DFT results

Within LDA (VWN), LaPd4AlIn in I-4m2 (remark: doubtful: it includes the strain energy of another functional's geometry) is found to have a mixing enthalpy with respect to I4/mmm LaPd4In2 and I4/mmm LaPd4Al2 of 11.32 meV per atom.